amorphous InGaZnO4 of low density (5.53 g/cm³), Zn atom (bonded to 4 O; to 5 O without the defect; 2.65 Å from the defect) at an O vacancy holding one H (charge +1; as H on metal; the missing O was bonded to 1 Ga and 3 Zn; nearest metals Ga at 1.9 Å, Zn at 2.1 Å, Zn at 2.7 Å, Zn at 3.3 Å and Zn at 3.4 Å) by LAK on r2SCAN geometries (remark: such values missed their lab check; a learned potential made the glass) => nuclear quadrupole coupling constant C_Q of ⁶⁷Zn 40.3 MHz
amorphous In-Zn mixed oxide with a molar In-to-Zn ratio of 1:3, Zn atom (bonded to 4 O at 1.97 to 2.06 Å), defect-free, melt-quenched sample 4 by r2SCAN meta-GGA (remark: such values missed their lab check; a learned potential made the glass) => nuclear quadrupole coupling constant C_Q of ⁶⁷Zn 35.6 MHz, EFG asymmetry parameter η 0.21
In-Ga-Zn oxide (amorphous, 1:1:2 metal atomic ratio), Zn atom (bonded to 4 O; 3.21 Å from the defect) at interstitial H (charge -1; as H on metal; nearest metals Zn at 1.8 Å, In at 1.9 Å, Zn at 2.9 Å, Ga at 3.0 Å and Zn at 3.2 Å) by r2SCAN meta-GGA (remark: such values missed their lab check; a learned potential made the glass; usually not the lowest form at this charge) => nuclear quadrupole coupling constant C_Q of ⁶⁷Zn 29.4 MHz, EFG asymmetry parameter η 0.17
In-Ga-Zn oxide (amorphous, 1:3:6 metal atomic ratio), Zn atom (bonded to 4 O; 3.54 Å from the defect) at an O vacancy holding two H (charge 0; as two H on metals; the missing O was bonded to 1 In, 1 Ga and 1 Zn; nearest metals Ga at 2.2 Å, Zn at 2.2 Å, In at 2.3 Å, Zn at 3.3 Å and Zn at 3.5 Å) by HSE06 on r2SCAN geometries (remark: such values missed their lab check; a learned potential made the glass) => nuclear quadrupole coupling constant C_Q of ⁶⁷Zn 22.9 MHz